First-principles data

## adlayer of atomic Si on Si-terminated hexagonal MoSi2(10-11), lateral cell area: 1.07 nm²
RPBE//rev-vdW-DF2 results
remark: not checked against measurements; at best metastable in rev-vdW-DF2
E_form per adsorbate (mean, 16.9 nm⁻², reference states SiH4(g), H2(g)): 0.19 eV

## O interstitial in amorphous In-Ga-O (In:Ga = 1:1), at a site where it rests at charge 0 as a peroxide ion, with O bonded to Ga at 1.89 Å, In at 2.21 Å, and O bonded to In at 2.15 Å, Ga at 2.27 Å, In at 2.37 Å, Fermi level at the conduction band minimum, against ½O2
HISS results
remark: a learned potential made the glass; not checked against measurements, and a related check on crystals missed; one site in one model
ΔEf (charge 0): 1.30 eV
ΔEf (charge -2): -1.37 eV

## ethylenediamine-promoted aqueous Si-O bond breaking by H2O in the Si(CH3)3-OSiH3 cluster model of low-k carbon-doped oxide, 3 added explicit waters, c(etchant) = 1 mol/L, along the associative path
ωB97M-V/SMD//B3LYP-D4 results
remark: this method missed its lab check; the change with temperature is unreliable
ΔG‡ at 80 °C (maximum rise in G from the reactants or any prior minimum): 97.6 kJ/mol
log10 of the Eyring rate constant per bond (s⁻¹) at 80 °C and 1 M etchant: -1.6

## the gas-phase reaction CoCp2 → CoCp + Cp
PBE0-D3(BJ) results
remark: not checked against measurements; a ground state's spin is unsure
bond dissociation enthalpy at 298 K: 346.0 kJ/mol
reaction entropy at a temperature of 298 K and a pressure of 1 bar: 197 J/(mol K)

## F on O's site in amorphous In-Zn oxide (In:Zn = 1:1), at an O site originally bonded to Zn at 1.95 Å, In at 2.07 Å, Zn at 2.08 Å, In at 2.14 Å, Fermi level at the conduction band minimum, against ½F2 and ½O2
HISS results
remark: a learned potential made the glass; not checked against measurements; one site in one model
ΔEf (charge +1): -0.81 eV

## a-InGaZnO4 (cooling rate 3 K/ps), In atom (bonded to 5 O and 1 H; to 5 O without the defect; 1.86 Å from the defect) at interstitial H (charge -1; as H on metal; nearest metals Zn at 1.8 Å, In at 1.9 Å, Zn at 2.5 Å, In at 3.4 Å and Zn at 3.5 Å)
r2SCAN results
remark: such values missed their lab check, which had only other elements; a learned potential made the glass; usually not the lowest form at this charge; includes a lasting rearrangement of the glass; the sign means little, as η is near 1
¹¹⁵In quadrupolar coupling constant C_Q: -139 MHz
η (EFG): 0.90

## Σ3 asymmetric tilt grain boundary joining (44-5) and (-2-27) planes about a [1-10] tilt axis in CsCl-type RhAl
r2SCAN results
remark: not checked against measurements
W_sep: 3.84 J/m2

## reactant complex of the gas-phase reaction Al(CH3CH(CH3)O)(CH3)2 + Si(OCH3)(OSiH3)3 → Al(CH3CH(CH3)O)(CH3O)(CH3) + Si(CH3)(OSiH3)3, singlet; second reactant: a molecular model of a methoxy group; surface modeled: silica
PBE0-D3(BJ)//ωB97X-D3(BJ) results
remark: not checked against measurements
ΔH(298 K) relative to separated reactants: -96.1 kJ/mol

## one La interstitial in hydrogenated amorphous silicon carbide, a-SiC:H, at 42% H, in the 0 charge state, mean over the most stable site of each cell
DD-PBE0 on r²SCAN geometries results
remark: not checked against measurements; the glass is a bond-switching model; charge or spin leaves the guest in some cells; the glass settled further in some cells
E_sol (ref. free La atom): -2.83 eV

## amorphous oxide with a metal composition of In:Ga:Zn = 2:3:1, O atom (bonded to 1 In, 1 Ga and 2 Zn; to 1 In, 1 Ga and 1 Zn without the defect; 2.85 Å from the defect) at an O vacancy (charge +2; the missing O was bonded to 2 Ga and 1 Zn; nearest metals Zn at 1.6 Å, Ga at 2.4 Å, Ga at 2.7 Å, Zn at 3.5 Å and Ga at 3.5 Å)
r2SCAN results
remark: not checked against measurements; a learned potential made the glass; without the cell's charged background, about 0.2 eV higher per unit of positive charge; with the core hole its sign may differ
initial-state O 1s core-level binding energy shift relative to the O average in the defect-free film: 0.01 eV
initial-state chemical shift of the O 1s XPS binding energy from the same atom's defect-free value: 0.41 eV

## [MoO3(O2)]²⁻ dissolved in water, roughly trigonal bipyramidal, singlet, ligand bound by 2 O; ligand, in any protonation state: peroxide
B3LYP-D4/C-PCM with no outer waters results
highest vibrational wavenumber in the harmonic approximation: 911 1/cm

## gaseous SiCl2I, name: dichloroiodosilyl radical
CCSD(T)//ωB97X-D3(BJ) results
adiabatic ionization potential: 7.57 eV

## reaction MoCl* + H* → Mo* + HCl* on Mo/N-terminated β-Mo2N(001)
RPBE//rev-vdW-DF2 results
remark: this method puts whole depositions too far uphill
reaction energy at infinite separation of the adsorbed species: 2.55 eV

## wurtzite ZnO, Ni incorporated on the Zn sublattice, charge +1, spin 3/2, about C3v symmetry, nucleus: O with 4 Zn at 1.96 to 1.98 Å, 4.94 Å from the atom with the most spin, mean of 3 alike
HSE06 results
¹⁷O isotropic hyperfine coupling constant: -0.42 MHz
anisotropic part b of the ¹⁷O hyperfine interaction (A∥ = a_iso + 2b): -0.31 MHz
e²qQ/h for ¹⁷O: -0.33 MHz
quadrupole asymmetry parameter: 0.35
Voronoi atomic spin population ρ: 0.004 electrons
p contribution to the site's PAW-sphere spin magnetisation: 0.003 electrons

## gas-phase ligand exchange Ir(acac)(CO)2 + SiH3N(CH3)2 → Ir(N(CH3)2)(CO)2 + SiH3OC(CH3)(CHC(CH3)(O)), acac: acetylacetonate
transition-state theory with Eckart tunneling on r²SCAN-D4//ωB97X-D3(BJ) results
remark: not checked against measurements; a far lower saddle may exist
log10 rate constant (cm3 molecule-1 s-1, 100 °C, high-P limit): -26.8
log10 rate constant (cm3 molecule-1 s-1, 200 °C, high-P limit): -24.4
log10 rate constant (cm3 molecule-1 s-1, 300 °C, high-P limit): -22.9
log10 rate constant (cm3 molecule-1 s-1, 400 °C, high-P limit): -21.9

## amorphous oxide with a metal composition of In:Ga:Zn = 2:1:2, O atom (bonded to 2 In and 1 Zn; 3.16 Å from the defect) at an O vacancy holding one H (charge +1; as H on metal; the missing O was bonded to 3 In and 1 Zn; nearest metals Zn at 1.8 Å, In at 2.2 Å, In at 2.4 Å, In at 2.6 Å and In at 3.2 Å)
r2SCAN results
remark: such values missed their lab check; a learned potential made the glass
¹⁷O quadrupolar coupling constant C_Q: 4.76 MHz
η (EFG): 0.51

## orthorhombic Cu3Ge, (111) surface on top, current in-plane and orthogonal to [10-1], single-crystal, purely diffuse surfaces, a the shorter of the a and b axes
r²SCAN + a Boltzmann size-effect model results
remark: not checked against measurements; its bulk resistivity comes from a calculation that missed its lab check
film resistivity ρ at t = 5 nm, T = 295 K: 16.0 micro-ohm cm
film resistivity ρ at t = 10 nm, T = 295 K: 11.9 micro-ohm cm
film resistivity ρ at t = 20 nm, T = 295 K: 9.69 micro-ohm cm

## gaseous RuI⁺, quintet, cation of: ruthenium monoiodide
ωB97X-D3(BJ) results
internuclear separation R(Ru–I): 2.428 Å

## a parallel bilayer of MoSe2 in AbA BcB stacking, at -4% biaxial strain, sites lettered from the bottom, anions in capitals
r²SCAN+rVV10 results
remark: not checked against measurements
absolute K-point VBM position (referenced to the vacuum above): -5.408 eV
VBM weight on layer 1 from the bottom: 0.00 %
VBM weight on layer 2 from the bottom: 100 %
conduction band minimum at 0.56 of the way along Γ–K relative to the top vacuum level: -4.062 eV
layer-resolved CBM weight (layer 1, numbered bottom to top): 55 %
layer-resolved CBM weight (layer 2, numbered bottom to top): 45 %

## h-BN, pair made of a H interstitial defect and a B antisite on the N site, at the measured lattice, charge -1, Cs symmetry, local vibrational mode: the only one, mainly a stretch of B-H
r2SCAN results
anharmonic fundamental frequency in the independent-mode approximation: 2449 1/cm
first-overtone band position including anharmonicity: 4832 1/cm
anharmonic fundamental ν01 after H → D isotopic substitution: 1825 1/cm
hydrogen-to-deuterium ratio of anharmonic vibrational wavenumbers: 1.342
percentage change in wavenumber from harmonic to anharmonic: -2.7 %

## gaseous HfCpCl2, name: dichloro(cyclopentadienyl)hafnium
ωB97M-V//ωB97X-D3(BJ) results
cation relaxation energy (E_relaxed − E_neutral geometry): -0.10 eV

## Ti3SiC2 in P6_3/mmc, no. 194, Co_i migration
r2SCAN results
remark: not checked against measurements
migration barrier within the (001) plane: 0.36 eV
upper bound on the 3D migration barrier: 5.94 eV
solution energy at the highest saddle point, relative to bulk Co: 0.90 eV

## NiSi(010) slab with one P atom substituted at the Si site 1.6 Å below its Ni/Si-terminated surface, indices refer to a cell with b < a < c
r²SCAN+rVV10 on rescaled rev-vdW-DF2 geometries results
remark: the same calculation in rev-vdW-DF2 missed its lab check on pure metals
formation energy of substitutional P at the Si site relative to PH3(g) − 3/2 H2(g) and Si(s): -0.20 eV
energy change on moving the impurity to this site from an equivalent site 5.0 Å below the surface: -0.14 eV

## Si(001) with an overlayer of SiO2 (model 3), regular Si-Si bond with added 2 H (charge 0; 0.6 Å into the Si from the interface; nearest its centre are Si at 1.4 Å, O at 1.5 Å and O at 1.6 Å) in a stack
PBEsol on HSE06 geometries results
remark: atoms' shifts narrowly missed their lab check; one small model of the interface; atoms move off their sites; a lower structure may be missing
defect-induced Si 2p core-level binding-energy shift without final-state effects, for an individual atom 3.1 Å from the defect centre: -0.52 eV
defect-induced Si 2p core-level binding-energy shift without final-state effects, for an individual atom 3.2 Å from the defect centre: 0.00 eV
initial-state Si 2p BE shift due to the defect for the atom with the lower of 2 distinct values 3.6 Å from its center: 0.11 eV
defect-induced Si 2p BE shift without final-state effects (one atom 3.6 Å from the defect center, higher signed value of the 2 site types there): 0.55 eV
initial-state Si 2p BE shift due to the defect for the atom with the lower of 2 distinct values 3.9 Å from its center: -0.04 eV
defect-induced Si 2p BE shift without final-state effects (one atom 3.9 Å from the defect center, higher signed value of the 2 site types there): 0.17 eV